crystal, case, functional, remark, nuclear quadrupole coupling constant C_Q of ¹⁷O [MHz], ηQ
a-InGaZnO4 at a low density of 5.53 g/cm³, "O atom (neighbours Ga at 1.85 Å (which has 4 O), In at 2.11 Å (4 O), In at 2.12 Å (5 O); 3.86 Å from the defect) at an O vacancy holding one H (charge +1; as H on metal; the missing O was bonded to 2 In and 1 Ga; nearest metals In at 2.0 Å, In at 2.2 Å, Ga at 2.9 Å, Ga at 3.1 Å and Zn at 3.2 Å)", HSE06 on r²SCAN geometries, such values missed their lab check; a learned potential made the glass, 4.42, 0.41